DFT results

At the GGA-PBE level, Cd2MnZnSe4 (Cm) (on the lattice of Cd2MnZnS4) shows a mean distance to the closest neighbouring atom of 2.437 Å and an average nearest-neighbor distance at the 4-coordinate Se site of 2.485 Å.
According to SevenNet-0 (machine-learned potential), In2CO (P3m1) has a min. optical phonon freq. at Γ (imag. as negative) of 76.63 cm⁻¹.